Computed values

Formula; Space group; System; Functional; Conduction band minimum below the vacuum level [eV]
monoclinic lanthanum tantalate; -; (001) slab, 11.5 Å film; r2SCAN+rVV10; 1.58
InGa3AlP5; Cm, No. 8; (010) slab, 5.9 Å film; r2SCAN+D4; 4.85